| formula | theory | remark | result |
|---|---|---|---|
| a-Ge-Se-Te (39 at.% Se and 16 at.% Te, balance Ge) | r2SCAN+rVV10 | a learned potential made the glass | average Born dynamical charge of germanium 2.18 e; average Born dynamical charge of selenium -1.99 e; average Born dynamical charge of tellurium -1.42 e |
| a-Se-Ge-As (27 at.% Ge and 22 at.% As, balance Se) | r2SCAN+rVV10 | a learned potential made the glass | average Born dynamical charge of arsenic 0.58 e; average Born dynamical charge of germanium 2.20 e; average Born dynamical charge of selenium -1.41 e |
| amorphous Al72Sr28 oxide | r2SCAN+rVV10 | a learned potential made the glass | average Born dynamical charge of aluminum 2.58 e; average Born dynamical charge of oxygen -1.87 e; average Born dynamical charge of strontium 2.43 e |
| a-SiBON (20.1 at.% Si, 17.1 at.% B, 56.5 at.% O and 6.3 at.% N) | r2SCAN+rVV10 | a learned potential made the glass | average Born dynamical charge of boron 2.17 e; average Born dynamical charge of nitrogen -1.80 e; average Born dynamical charge of oxygen -1.59 e; average Born dynamical charge of silicon 3.22 e |
| amorphous zinc tin hafnium oxide (Zn0.8Sn0.12Hf0.08O1.2) | r2SCAN+rVV10 | a learned potential made the glass | average Born dynamical charge of hafnium 4.80 e; average Born dynamical charge of oxygen -2.13 e; average Born dynamical charge of tin 3.92 e; average Born dynamical charge of zinc 2.12 e |
| amorphous silicon boron zirconium oxide (B/(Si+B+Zr) = 0.41, Zr/(Si+B+Zr) = 0.09) | r2SCAN+rVV10 | a learned potential made the glass | average Born dynamical charge of boron 2.26 e; average Born dynamical charge of oxygen -1.65 e; average Born dynamical charge of silicon 3.32 e; average Born dynamical charge of zirconium 4.16 e |
| a-Al-Y-O (cation ratio Al:Y = 53:47) | r2SCAN+rVV10 | a learned potential made the glass | average Born dynamical charge of aluminum 2.71 e; average Born dynamical charge of oxygen -2.09 e; average Born dynamical charge of yttrium 3.63 e |
| amorphous Al95La5 oxide | r2SCAN+rVV10 | a learned potential made the glass | average Born dynamical charge of aluminum 2.76 e; average Born dynamical charge of lanthanum 3.88 e; average Born dynamical charge of oxygen -1.88 e |